Nb3C (Pmmn), ruthenium dissolved at low concentration by r2SCAN -> heat of solution of Ru 0.61 eV, heat of solution of Ru at saturation 1.78 eV, change of volume by one atom of Ru -5.2 Å³
(0 1 0) Rh6AuIn5 surface (Cmmm) by r2SCAN -> surface energy 1.4 J/m²
(0 0 1) Sc4ZrO surface (C2/c) by r²SCAN+rVV10 -> work function 3.1 eV
RbTmBr4 (C2/c), Ba_Rb by the study of a defect in HSE06 (in r²SCAN+rVV10's lattice) (remark: 4f levels left out) -> defect's acceptor level by HSE06, above the valence-band top 4.91 eV, defect's deepest level by HSE06, from the nearer band edge 0.85 eV, dopant donor level below the conduction-band bottom, by HSE06 0.85 eV
AgMg2InTe4 (I-42m) by DD-RSH-CAM with spin-orbit coupling -> calculated band gap 2.3 eV
Ba2SiTe4 (P2_1/m) by DD-RSH-CAM -> calculated band gap by DD-RSH-CAM 2.07 eV
Li7Mn16O32 (P1) by r²SCAN+U -> energy of formation -2.0 eV per atom
TlLaP2S6 (P21/c) by HSE06 -> calculated band gap 3.6 eV
(0 0 1) Ca3Al2Si2 surface (Immm) by RPBE -> adsorption energy of H by RPBE 0.13 eV
(0001) SmNiP surface (P6_3/mmc), ISPIN = 1 by r2SCAN -> surface energy 1.8 J/m²
åkermanite-type Ba2MnGe2O7 by HSE06 (on a learned potential's structures, which DFT didn't relax again where its forces were small, with any size correction from that potential's own relaxations, and in HSE06's lattice) -> migration barrier for interstitial Cu along the easiest path, by HSE06 0.83 eV
Y3InTe6 (Pnnm) by r2SCAN -> bulk modulus 53 GPa
ZnTi5N6 (C2/m) by HSE06 -> calculated band gap 0.0 eV
Li2TaNbO6 (R3), Zn_i by the study of a defect in HSE06 (with r²SCAN's lattice and size correction) -> defect's deepest level by HSE06, from the nearer band edge 0.64 eV
NaRhSe2 (P-3m1), (10-12) surface by r²SCAN+rVV10 -> surface energy 0.8 J/m²
Y7Al24TiO48 (C2) by r2SCAN (remark: the magnetic order is undecided) -> largest atomic moment 0.73 μB, magnetisation 0.01 T, lead of parallel spins over the best other order 0.0 meV per magnetic atom